Simulation summary

[harmonic transition-state theory on RPBE//rev-vdW-DF2] the reaction CH4* → CH3* + H* on Rh(111) precovered with 4.0 CHC per nm², 1.01 nm² cell (remark: the surface itself rearranges; the layer rearranges into a lower form than its reference): log10 of the forward rate coefficient in s⁻¹ at 200 °C = -1.0, log10 of the forward rate coefficient in s⁻¹ at 300 °C = 0.9, log10 of the forward rate coefficient in s⁻¹ at 400 °C = 2.3, log10 of the reverse rate constant in s⁻¹ at 300 °C, per site at unit coverages = 7.9, log₁₀ of the reaction probability per gas-surface collision at 300 °C, without blocking by the layer = -12.5
[harmonic transition-state theory on r2SCAN+rVV10//rev-vdW-DF2] the reaction MoCl* + H* → Mo* + HCl* on Si-terminated hexagonal MoSi2(10-11) (remark: the same calculation in rev-vdW-DF2 missed its lab check on barriers; the saddle is mainly another motion than the bond's breaking): log10 of the forward rate coefficient in s⁻¹ per surface site at 200 °C, for unit coverages of the reactants = -14.2, log10 of the forward rate coefficient in s⁻¹ per surface site at 300 °C, for unit coverages of the reactants = -9.0, log10 of the forward rate coefficient in s⁻¹ per surface site at 400 °C, for unit coverages of the reactants = -5.4, log10 of the reverse rate constant in s⁻¹ at 300 °C, per site at unit coverages = 13.1
[harmonic transition-state theory on r2SCAN+rVV10//rev-vdW-DF2] reaction Sc(N(CH3)2)3* → Sc(N(CH3)2)2* + N(CH3)2* on Al/Sc-terminated Al3Sc(111) (remark: the same calculation in rev-vdW-DF2 missed its lab check on barriers): log10 of the forward rate coefficient in s⁻¹ at 200 °C = 6.0, log10 of the forward rate coefficient in s⁻¹ at 300 °C = 7.3, log10 of the forward rate coefficient in s⁻¹ at 400 °C = 8.3, log10 of the reverse rate constant in s⁻¹ at 300 °C, per site at unit coverages = 8.3, log10 of the reactive uptake coefficient per gas-surface collision at T = 300 °C = 0.0
[harmonic transition-state theory on optB88-vdW//rev-vdW-DF2] the reaction Ru(C2H5)Cp(CO)2* + H* → RuCp(CO)2* + C2H6* on Ru(0001) precovered with 7.5 H per nm², 1.59 nm² cell (remark: the same calculation in rev-vdW-DF2 missed its lab check on clean surfaces' barriers; the path may rise further; only an estimate, as no saddle converged; may be too fast, as any rise to the separated fragments isn't counted): log10 of the forward rate coefficient in s⁻¹ per surface site at 200 °C, for unit coverages of the reactants = 2.0, log10 of the forward rate coefficient in s⁻¹ per surface site at 300 °C, for unit coverages of the reactants = 4.1, log10 of the forward rate coefficient in s⁻¹ per surface site at 400 °C, for unit coverages of the reactants = 5.5
[harmonic transition-state theory on r2SCAN+rVV10//rev-vdW-DF2] surface dissociation step CH3CCHC(CH3)O* + * → CH3CCHC(CH2)O* + H* on Co/Si-terminated CoSi(100) (remark: the same calculation in rev-vdW-DF2 missed its lab check on barriers; the slab's lower magnetic state isn't used): log10 of the forward rate coefficient in s⁻¹ at 200 °C = 8.0, log10 of the forward rate coefficient in s⁻¹ at 300 °C = 8.9, log10 of the forward rate coefficient in s⁻¹ at 400 °C = 9.5, log10 of the reverse rate constant in s⁻¹ at 300 °C, per site at unit coverages = 10.9
[harmonic transition-state theory on optB88-vdW//rev-vdW-DF2] cleavage of hydrogen from surface-bound AlHCl2, with AlCl2 and H both staying adsorbed, on Al3Ti(110) terminated by aluminum (remark: the same calculation in rev-vdW-DF2 missed its lab check on barriers): log10 of the forward rate coefficient in s⁻¹ at 200 °C = 9.6, log10 of the forward rate coefficient in s⁻¹ at 300 °C = 10.3, log10 of the forward rate coefficient in s⁻¹ at 400 °C = 10.8, log10 of the reverse rate constant in s⁻¹ at 300 °C, per site at unit coverages = 10.3, log10 of the reactive uptake coefficient per gas-surface collision at T = 300 °C = 0.0
[harmonic transition-state theory on r2SCAN+rVV10//rev-vdW-DF2] N(CH3)2* dissociation to CH3NCH2* + H* at the (321) surface of molybdenum (remark: the same calculation in rev-vdW-DF2 missed its lab check on barriers): log10 of the forward rate coefficient in s⁻¹ at 200 °C = 9.0, log10 of the forward rate coefficient in s⁻¹ at 300 °C = 9.6, log10 of the forward rate coefficient in s⁻¹ at 400 °C = 10.1, log10 of the reverse rate constant in s⁻¹ at 300 °C, per site at unit coverages = 4.7
[harmonic transition-state theory on r2SCAN+rVV10//rev-vdW-DF2] elementary step SiI3N(CH3)2* → SiI2N(CH3)2* + I* over the silicon-terminated (021) facet of C49-phase TiSi2 (axis convention a < c < b) (remark: the same calculation in rev-vdW-DF2 missed its lab check on barriers): log10 of the forward rate coefficient in s⁻¹ at 200 °C = 10.4, log10 of the forward rate coefficient in s⁻¹ at 300 °C = 10.9, log10 of the forward rate coefficient in s⁻¹ at 400 °C = 11.3, log10 of the reverse rate constant in s⁻¹ at 300 °C, per site at unit coverages = -4.3, log10 of the reactive uptake coefficient per gas-surface collision at T = 300 °C = -1.3
[harmonic transition-state theory on r2SCAN+rVV10//rev-vdW-DF2] elementary step CH3C(CH2)(CH3)N* → CH3C(CH2)CH3* + N* over Mo/N-terminated β-Mo2N(001) (remark: the same calculation in rev-vdW-DF2 missed its lab check on barriers): log10 of the forward rate coefficient in s⁻¹ at 200 °C = 4.8, log10 of the forward rate coefficient in s⁻¹ at 300 °C = 6.5, log10 of the forward rate coefficient in s⁻¹ at 400 °C = 7.6, log10 of the reverse rate constant in s⁻¹ at 300 °C, per site at unit coverages = 1.0
[harmonic transition-state theory on optB88-vdW//rev-vdW-DF2] reaction W(C6H6)2* + O* → W(cyclo[CCHCHCHCHCH])(C6H6)* + OH* on W(110) (remark: the same calculation in rev-vdW-DF2 missed its lab check on barriers): log10 of the forward rate coefficient in s⁻¹ per surface site at 200 °C, for unit coverages of the reactants = -0.8, log10 of the forward rate coefficient in s⁻¹ per surface site at 300 °C, for unit coverages of the reactants = 1.5, log10 of the forward rate coefficient in s⁻¹ per surface site at 400 °C, for unit coverages of the reactants = 3.1, log10 of the reverse rate constant in s⁻¹ at 300 °C, per site at unit coverages = -25.8
[harmonic transition-state theory on RPBE//rev-vdW-DF2] the reaction cyclo[CCCH2CH2CH(O)CHCH2CH2]* → cyclo[CCCH2CH2CCH(O)CH2CH2]* + H* on Ir(211): log10 of the forward rate coefficient in s⁻¹ at 200 °C = 0.5, log10 of the forward rate coefficient in s⁻¹ at 300 °C = 2.7, log10 of the forward rate coefficient in s⁻¹ at 400 °C = 4.2, log10 of the reverse rate constant in s⁻¹ at 300 °C, per site at unit coverages = 5.5
[harmonic transition-state theory on rev-vdW-DF2] H loss from Ta(NH)F4* to give TaNF4* and H* on the N-terminated (10-11) facet of epsilon-TaN (remark: this method missed its lab check on barriers): log10 of the forward rate coefficient in s⁻¹ at 200 °C = 5.2, log10 of the forward rate coefficient in s⁻¹ at 300 °C = 6.7, log10 of the forward rate coefficient in s⁻¹ at 400 °C = 7.7, log10 of the reverse rate constant in s⁻¹ at 300 °C, per site at unit coverages = -2.4